Computed values

Formula, Symmetry, System, Method, Result
Nd3RuO7, Amm2, at 300 K, r²SCAN, phonon thermal conductivity 1.8 W/(m·K); isotopically pure κph 1.9 W/(m·K); phonon thermal conductivity for a grain size of 100 nm 1.5 W/(m·K); lattice contribution to the thermal diffusivity 0.77 mm²/s; isochoric heat capacity per unit volume 2.38 MJ/(m³ K); heat-capacity-weighted anharmonic phonon linewidth as a percentage of frequency 6.0
La3AgGeTe7, P63, at T = 300 K, r2SCAN+rVV10, "κL,a 1.0 W/(m·K); lattice thermal conductivity along [010] 1.0 W/(m·K); lattice thermal conductivity along the c axis 1.2 W/(m·K)"
Li2ZnGeO4, Pc, at T = 600 K, r²SCAN, "κL,a 6.7 W/(m·K); lattice thermal conductivity along [010] 5.7 W/(m·K); lattice thermal conductivity along the c axis 5.8 W/(m·K)"
LuCuO2, P63/mmc, at T = 300 K, r²SCAN, "κL,a 20 W/(m·K); lattice thermal conductivity along [010] 20 W/(m·K); lattice thermal conductivity along the c axis 23 W/(m·K)"
MnCr2S4, C2/m, at T = 300 K, r²SCAN, phonon thermal conductivity 5.8 W/(m·K); isotopically pure κph 5.9 W/(m·K); phonon thermal conductivity for a grain size of 100 nm 4.2 W/(m·K); lattice contribution to the thermal diffusivity 2.8 mm²/s; isochoric heat capacity per unit volume 2.12 MJ/(m³ K); heat-capacity-weighted anharmonic phonon linewidth as a percentage of frequency 1.6
rorisite (CaClF), P4/nmm, at T = 300 K, r²SCAN, phonon thermal conductivity 3.6 W/(m·K); isotopically pure κph 3.7 W/(m·K); phonon thermal conductivity for a grain size of 100 nm 3.2 W/(m·K); lattice contribution to the thermal diffusivity 1.7 mm²/s; isochoric heat capacity per unit volume 2.20 MJ/(m³ K); heat-capacity-weighted anharmonic phonon linewidth as a percentage of frequency 2.7
MgGaAlO4, P4122, at T = 600 K, r²SCAN, "κL,a 16 W/(m·K); lattice thermal conductivity along [010] 16 W/(m·K); lattice thermal conductivity along the c axis 17 W/(m·K)"
Ba3Ca2Si2N6, C2/c, at T = 300 K, r²SCAN, phonon thermal conductivity 2.6 W/(m·K); isotopically pure κph 2.6 W/(m·K); phonon thermal conductivity for a grain size of 100 nm 1.9 W/(m·K); lattice contribution to the thermal diffusivity 1.4 mm²/s; isochoric heat capacity per unit volume 1.85 MJ/(m³ K); heat-capacity-weighted anharmonic phonon linewidth as a percentage of frequency 1.7